According to r2SCAN meta-GGA, Li8Cu intermetallic [#139] has a density of electronic states g(E) within roughly 0.2 eV on either side of the Fermi level of 0.438 states/eV per atom.

At the r2SCAN meta-GGA level, the titanium aluminum tantalum oxide TiAlTa2O8 [#82] (lattice fixed to that of YAlTa2O8) shows a calculated Eg of 0.4 eV.

At the r2SCAN meta-GGA level, Ag3Rh3Ir6Al4 intermetallic [#8] (under 8 GPa) shows a mean atomic volume of 14 A^3/atom.

At the r2SCAN meta-GGA level, Ag2SnBiTe4 [Imma] (Imma order with 46% unlike pairs) shows a density of electronic states g(E) within roughly 0.4 eV on either side of the Fermi level of 0.272 states/eV per atom and an energy relative to the ordered P2/m structure of 1.723 meV atom⁻¹.

At the HSE06 hybrid DFT level, the lead bismuth oxide PbBi2O4 [#12] (remark: doubtful) shows a conduction-band effective mass of 0.59 m_0.

At the DD-PBE0 level, CI4 [#43] shows a calculated minimum direct band gap of 2.244 eV.

According to r2SCAN meta-GGA, Cu2ZnSiTe4 [#40] has a mean atomic volume of 27 A^3/atom.

At the MACE-MPA-0 (machine-learned potential) level, simple cubic Bi [Pm-3m] shows a bulk elastic modulus of 41 GPa. In experiments on Bi (R-3m), the bulk modulus is 30 GPa.

According to revTPSS, the calcium cadmium copper oxide CaCdCu4O6 [#25] ((001) in-plane biaxial strain of -0.5%) has a density of electronic states g(E) within roughly 0.4 eV on either side of the Fermi level of 0.290 states/eV per atom.

According to SevenNet-0 (machine-learned potential), ScAg4Sn intermetallic [#216] has a mean atomic volume of 20 A^3/atom.

According to DFT (PBEsol), the lanthanum nickel oxide LaNi2O4 [#88] has a bulk elastic modulus of 171 GPa.

At the DFT (PBEsol) level, NbIr2Co intermetallic [#38] shows a mean atomic volume of 14 A^3/atom.

According to r2SCAN meta-GGA, MoAg [Pmma] has an E_f of 0.5 eV atom⁻¹.

According to LDA+SOC, HfTiAsB [#186] (lattice fixed to that of HfTiAsP) has a density of electronic states g(E) within roughly 0.2 eV on either side of the Fermi level of 0.422 states/eV per atom.

According to HSE06+D3, AsCl3 [#148] (under 4 GPa) has a lattice parameter along the a axis of 6.091 Å, a c lattice constant of 17.96 Å, a ρ of 3.129 g/cm^3, a mean distance to the closest neighbouring atom of 2.197 Å, a shortest Cl nearest-neighbour distance of 2.197 Å and a first-shell Cl bond distance (max.) of 2.197 Å.

At the DFT-LDA level, HfTe2 [P63mc] shows a density of electronic states g(E) within roughly 0.2 eV on either side of the Fermi level of 0.328 states/eV per atom.